DFT results

Compound, Space group, Functional, Average volume per atom [Å³/atom]
W4Si11N20, P-3m1, r2SCAN meta-GGA, 10.3